First-principles data

In experiments on WO3 (phase not stated), the band gap is 2.8 eV (indirect, approximate). We ran r²SCAN+rVV10 on WO$_3$ in No. 113 and found that its computed largest spacing between adjacent energy levels near the Fermi level is 1.612 eV and its computed ε(lowest unoccupied) − ε(highest occupied) is 1.612 eV.
We ran MS-PBEl on Hf2RuGe2 in P4/mbm and found that its DOS within ~0.2 eV of E$_F$ is 0.302 states/eV per atom.
When Pd$_5$Cu$_4$(110) in No. 139 (17.0 Å slab) is calculated with r²SCAN, the average nearest-neighbor distance ⟨d$_{NN}$⟩ is 2.621 Å, the separation of the film's two opposite outermost atomic planes is 15.26 Å and the minimum atomic pair distance r$_{min}$ is 2.571 Å.
We ran r²SCAN on a neutral Se vacancy (site 2 of 4) in ordered Hg$_{0.25}$Zn$_{0.75}$Se in No. 156 (32 atoms per supercell) and found that its mean radial displacement of the defect's first coordination shell (positive outward) is -0.220 Å and its maximum host-atom displacement is 2.026 Å.
We ran r²SCAN on RbSbTe$_2$(11-20) in No. 160 (8.9 Å slab) and found that its computed band gap is 1.42 eV.
We ran WC on Cr4BC in I422 and found that its computed band gap is 0.00 eV.
We ran MACE-MPA-0 (machine-learned potential) on TiNiAg(110) in No. 107 (13.4 Å slab) and found that its surface energy is 1.41 J/m².
When V$_3$Ru(001) in No. 63 (6.3 Å slab) is calculated with vdW-DF3-opt1, the WF is 4.88 eV.
We ran r²SCAN on a neutral Gd vacancy in GdFe$_2$ in No. 227 (Fe-rich case, periodic cell with 24 atoms) (remark: doubtful: it includes the strain energy of another functional's geometry) and found that its E$_{form}$ is 1.56 eV.
We ran TPSS on a neutral Nb antisite on the Zr site in ZrNbGe$_2$Sb$_2$ in No. 99 (24 atoms per supercell) and found that its DOS within ~0.4 eV of E$_F$ is 0.313 states/eV per atom.
As measured, bulk AlSb (phase not stated) has a band gap of 1.6 eV (indirect, approximate absorption edge, optical absorption). When the (101) surface of AlSb in P42/mnm (11.3 Å film) is calculated with HSE, the computed band gap is 1.39 eV.
We ran r²SCAN+D3(BJ)-ATM on a Sc-on-Sr substitution (site 1 of 2) in alpha-SrSiO$_3$ (1/6 substitution) and found that its net spin magnetic moment per cell is 1 Bohr magnetons and its maximum local spin moment is 0.604 Bohr magnetons.
We ran GGA-PBEsol on a neutral O vacancy (site 3 of 3) in Mg$_3$Zn$_4$O$_7$ in No. 146 (pure-element reservoirs, 28-atom supercell) and found that its E$_{form}$ is 4.80 eV.
We ran HSE on ordered Mg$_{0.4}$Cd$_{0.6}$S in No. 166 and found that its computed band gap is 2.05 eV.
We ran HSE on a neutral Pt vacancy in Sc$_3$Pt$_2$Au in No. 123 (24 atoms per supercell) (remark: doubtful: the average over energy may be far from the value at the Fermi level itself, and can even change the other way) and found that its DOS within ~0.4 eV of E$_F$ is 0.510 states/eV per atom.
When a sheet of FeNiSe4 in C2/m (2 layers) is calculated with HSEsol (remark: doubtful: this k-mesh is coarse for a metal), the WF is 5.30 eV.